First-principles data

At the DFT (r2SCAN) level, Ag4Cu (C2/c, no. 15) shows a density of states N(E) averaged over approximately EF ± 0.2 eV of 0.248 states/eV per atom.
At the DFT-LDA level, Ta2Te2Se (C2/m, no. 12) shows a density of states N(E) averaged over approximately EF ± 0.2 eV of 0.401 states/eV per atom.
At the DFT (PBEsol) level, Fe2Co4CGe2 (I4/mmm, no. 139) shows a density of states N(E) averaged over approximately EF ± 0.2 eV of 0.846 states/eV per atom, a polycrystalline shear modulus in the Voigt-Reuss-Hill approximation of 134.1 GPa, a Hill-averaged Young's modulus of 343.3 GPa, a C11 of 450.2 GPa, a C12 of 160.9 GPa and a C13 of 170.1 GPa.
According to DFT (PBEsol), a (10-10) film of RhIn2 (about 13 Å thick) has a density of states N(E) averaged over approximately EF ± 0.2 eV of 0.486 states/eV per atom.
According to r2SCAN+SOC, PtAu4 (I4/m) has a density of states N(E) averaged over approximately EF ± 0.2 eV of 0.340 states/eV per atom.
At the r2SCAN+rVV10 level, the (100) surface of Ni3Sn (I4/mmm, no. 139) (5.6 Å thick) shows a density of states N(E) averaged over approximately EF ± 0.2 eV of 1.225 states/eV per atom.
According to SCAN+rVV10, the (100) surface of CaRh2Si2 (I4/mmm, no. 139) (8.1 Å thick) has a density of states N(E) averaged over approximately EF ± 0.2 eV of 0.391 states/eV per atom.
According to DFT (r2SCAN), the (110) surface of Ti4Fe (I4/m, no. 87) (15.0 Å thick) has a density of states N(E) averaged over approximately EF ± 0.2 eV of 1.098 states/eV per atom.
At the hybrid DFT (HSE06) level, the (001) surface of FePdSb4 (P2_1/c, no. 14) (9.6 Å thick) shows a density of states N(E) averaged over approximately EF ± 0.2 eV of 0.272 states/eV per atom.
According to v2-sregTM, the (001) surface of V2MoO6 (P42/mnm) (8.2 Å film) has a density of states N(E) averaged over approximately EF ± 0.2 eV of 0.558 states/eV per atom.
At the DFT (PBEsol) level, the (11-20) surface of MnFe (P-6m2, no. 187) (7.3 Å thick) (remark: doubtful) shows a density of states N(E) averaged over approximately EF ± 0.2 eV of 1.148 states/eV per atom, a spin polarisation near the Fermi level of 11.04 % and a max. atomic spin moment ms of 2.937 μ_B.
At the optPBE-vdW level, the (100) surface of CaAu2GaAl (P4/nmm) (6.5 Å film) (remark: doubtful) shows a density of states N(E) averaged over approximately EF ± 0.2 eV of 0.480 states/eV per atom.
At the hybrid DFT (HSE06) level, the (10-11) surface of Ta6Nb (R-3) (8.2 Å film) shows a density of states N(E) averaged over approximately EF ± 0.2 eV of 0.915 states/eV per atom.
At the v2-sregTM level, ThCr2Si2-type HoFe2Si2 (I4/mmm, no. 139) shows a density of states N(E) averaged over approximately EF ± 0.2 eV of 1.175 states/eV per atom, a spin polarisation near the Fermi level of -66.07 % and a max. atomic spin moment ms of 3.903 μ_B.
According to rev-vdW-DF2, CaMnSb2 (P4/nmm) (remark: not the ground state) has a density of states N(E) averaged over approximately EF ± 0.2 eV of 0.664 states/eV per atom, a spin polarisation near the Fermi level of -7.21 % and a max. atomic spin moment ms of 2.973 μ_B.
At the DFT-LDA level, the (100) surface of ZrCo2P2 (I4/mmm, no. 139) (3.7 Å thick) shows a density of states N(E) averaged over approximately EF ± 0.2 eV of 0.817 states/eV per atom and a max. atomic spin moment ms of 0.000 μ_B.